Formula & System & Functional & Remark & Result \\
\hline
a-InGaZnO4 at a low density of 4.75 g/cm³ & O atom (bonded to 3 Ga; 3.96 Å from the defect) at interstitial H (charge -1; as a hydroxyl; nearest metals Zn at 2.5 Å, In at 2.8 Å, Ga at 2.9 Å, In at 2.9 Å and Ga at 3.5 Å) & LAK on r2SCAN geometries & such values missed their lab check; a learned potential made the glass; it may ionize in a larger cell; metals trap two of the electrons, and in HSE06 such forms are almost never as stable as charge +1; includes a lasting rearrangement of the glass & C_Q(¹⁷O) 4.53 MHz \\
amorphous In-Ga-Zn oxide (In:Ga:Zn = 2:1:1) & O atom (bonded to 3 In and 1 Zn; to 2 In and 1 Zn without the defect; 3.32 Å from the defect) at an O vacancy (charge +2; the missing O was bonded to 3 In and 1 Zn; nearest metals In at 2.1 Å, In at 2.4 Å, Zn at 2.5 Å, In at 2.8 Å and Zn at 3.1 Å) & LAK on r2SCAN geometries & such values missed their lab check; a learned potential made the glass; includes a lasting rearrangement of the glass & C_Q(¹⁷O) 3.66 MHz \\
amorphous In-Ga-Zn oxide (In:Ga:Zn = 10:1:1) & O atom (bonded to 3 In and 1 Zn; 3.58 Å from the defect) at an O vacancy holding one H (charge -1; as H on metal; the missing O was bonded to 2 In and 1 Ga; nearest metals Ga at 2.0 Å, In at 2.7 Å, In at 3.0 Å, In at 3.1 Å and In at 3.4 Å) & DFT (r2SCAN) & such values missed their lab check; a learned potential made the glass; it may ionize in a larger cell; metals trap two of the electrons, and in HSE06 such forms are almost never as stable as charge +1; includes a lasting rearrangement of the glass & C_Q(¹⁷O) 3.55 MHz; quadrupolar asymmetry 0.05 \\
amorphous ternary oxide containing indium and zinc in a mole ratio of 2 to 1 & O atom (bonded to 3 In; 3.74 Å from the defect) at an O vacancy (charge +2; the missing O was bonded to 3 In and 1 Zn; nearest metals Zn at 1.9 Å, In at 2.1 Å, In at 2.4 Å, In at 2.9 Å and In at 3.3 Å) & HSE06 on r2SCAN geometries & such values missed their lab check; a learned potential made the glass; includes a lasting rearrangement of the glass & C_Q(¹⁷O) 4.09 MHz \\